compound; symmetry; case; theory; remark; result; lab value
PbZrS2F2; No. 99; -; MACE-MPA-0+D3(BJ) (machine-learned potential); -; volume 17 Å³/atom; -
NaNbCl6; No. 14; two-dimensional (2D) nanosheet, 1L; HSE06@PBE; -; ionization energy 8.6 eV; -
ordered HfTe1.5S1.5; -; two-dimensional (2D) nanosheet; PBE; -; "lattice constant a 3.767 Å; lattice constant b 5.457 Å; height between the outermost atoms 6.849 Å"; -
MoGeSi(110); No. 107; 11.5 Å thin film; PBE+D2; -; work function 4.2 eV; -
Ni3Al2Sb2(010); No. 8; 7.9 Å thin film; PBE; -; density of states within about 0.2 eV of the Fermi level 0.470 states/eV per atom; -
TiAs; P63/mmc; (11-20) surface, 5.5 Å film; PET-OMat-S (machine-learned potential); -; surface energy 1.3 J/m2; -
ordered Sn0.75Ge0.25O2; No. 148; neutral Sn monovacancy (VSn), 24 atoms per supercell; r2SCAN; -; "net spin moment of the cell 4 μB; largest spin moment on one atom 0.632 μB"; -
face-centered cubic Au(111); -; 4.7 Å thin film; LDA; -; surface energy 1.1 J/m2; Au (Fm-3m): mean surface energy = 1.35 J/m² (solid-vapor interface)
wurtzite CdSe(10-10); No. 186; 7.4 Å thin film; r2SCAN; -; calculated smallest direct gap 1.752 eV; bulk CdSe (hexagonal, P63mc): band gap = 1.75 eV
MoSe2; No. 8; -; PBE+D3(BJ); -; "lattice constant a 5.688 Å; lattice constant b 3.284 Å; lattice constant c 6.605 Å; density 7.135 g/cm³; mean distance to the nearest neighbour 2.528 Å; mean distance from Se to its 3 nearest neighbours 2.528 Å"; MoSe2 (hexagonal, P63/mmc): density = 6.9 g/cm³ (298 K)
rock-salt InN; Fm-3m; (001) surface, 13.9 Å film; PBE; doubtful; density of states within about 0.2 eV of the Fermi level 0.049 states/eV per atom; -
AuInSn2; P-6m2; Zn substituting for Au, 12.5% Zn; LAK; -; density of states within about 0.4 eV of the Fermi level 0.418 states/eV per atom; -
Sc4O3Se2S; No. 5; -; LDA; doubtful: it includes the strain energy of another functional's geometry; formation energy -2.6 eV/atom; -
A15 V3Si; -; Nb dopant on a vanadium site (Nb_V), 1/24 substitution; PBEsol; -; substitution energy 0.4 eV; -
CsCl-type LiPd(110); No. 221; 10.4 Å thin film; PBEsol; -; surface energy 1.2 J/m2; -
Ga3As2Sb(100); No. 44; 6.2 Å thin film; HSE06@PBE; -; electron affinity 4.5 eV; -